First-principles data

compound  case  functional  remark  ω<sub>harm</sub> [cm^-1]  harmonic frequency of the deuterated isotopologue (D replacing H) [cm^-1]
α-cristobalite SiO2(101) with 4.9 single silanols per nm²  band of the O-H stretch of weakly hydrogen-bonded OH bonded to Si (the higher in wavenumber of 2 such; one mode per cell) at the reacting site before the step O-SiMe3* + AlMe2(OiPr) → O-AlMe(OiPr)* + SiMe4 (earlier: SiMe3(NMe2) binds at O-H and loses NMe2 as HNMe2), 1.6 nm² cell  r²SCAN+rVV10  such values missed their lab check in r2SCAN+rVV10  3760  2739